Simulation summary

Formula & Case & Functional & Lowest zone-centre optic mode frequency (negative when imaginary) [cm-1] \\
\hline
BSb & two-dimensional structure, both in-plane lattice constants changed by -1% & r²SCAN & 91.69 \\